Simulation summary

Within DFT-PBEsol, hexagonal CaPdO3 (space group P6_3mc) (remark: doubtful) is found to have a mean electron mass of 3.23 electron masses.
Within WC, orthorhombic Sc2S2Se (space group Immm) is found to have a mean electron mass of 0.45 electron masses.
CsCaSbCl6 (space group P312) was studied in revTPSS, where its mean electron mass equals 1.45 electron masses.
trigonal BaHfP2O8 (space group P-3m1) was studied in SCAN, where its mean electron mass equals 0.72 electron masses.
Within r²SCAN+D3(BJ), trigonal TiSn3S8 (space group P3m1) (remark: doubtful) is found to have a mean electron mass of 1.13 electron masses.
C10H12N4O5Te (space group P1) was studied in DFT (LDA) (remark: doubtful), where its mean electron mass equals 3.27 electron masses.
orthorhombic BiNbO4 (space group Cmc2_1) ((001) biaxial strain, ε = -0.75%) was studied in DFT-PBEsol (remark: doubtful), where its mean electron mass equals 0.75 electron masses.
Within rVV10, triclinic C4H6N4O3S2 (space group P-1) (at a pressure of 2 GPa) (remark: doubtful: the cell isn't fully relaxed) is found to have a mean electron mass of 2.47 electron masses.
monoclinic InAl2BP4 (space group Cm) was studied in DFT-r2SCAN, where its mean electron mass equals 0.38 electron masses.
Within DFT-r2SCAN, trigonal SrB2O3F2 (space group P31m) is found to have a mean electron mass of 0.51 electron masses.
monoclinic C2H8BrN (space group C2/m) (lattice fixed to that of C2H8IN) was studied in r²SCAN+D4, where its mean electron mass equals 0.88 electron masses.
monoclinic Cu3AgCd2Si2O4Te4 (space group C2) was studied in DFT-PBEsol, where its mean electron mass equals 0.25 electron masses.
rhombohedral BiN9 (space group R-3) was studied in MVS, where its mean electron mass equals 1.52 electron masses.
Within DFT (LDA), GeSeO (space group P31) is found to have a mean electron mass of 0.29 electron masses.
In the lab, SiO2 (amorphous) shows an electron mass of 0.5 m_e (film, tunnelling effective mass, thermally grown thin oxide, Fowler-Nordheim tunnelling). beta-cristobalite SiO2 (space group I-42d) (+4.5% shear strain between [100] and [001]) was studied in DFT-r2SCAN, where its mean electron mass equals 0.55 electron masses.
tetragonal K3Mg2F7 (space group I4/mmm) (-3% biaxial strain in (001), no Poisson relaxation) was studied in DFT-PBEsol, where its mean electron mass equals 0.56 electron masses.